Computed values

formula	theory	remark	electron barrier [eV]	hole barrier [eV]
InP(001) contacted by WSi2	r2SCAN with HSE06 band edges	this method failed a lab check: a barrier's change between two contacts on one III–V crystal; this method failed a lab check: a barrier's change between two nitrides or other such compounds on Si or Ge	0.38	0.96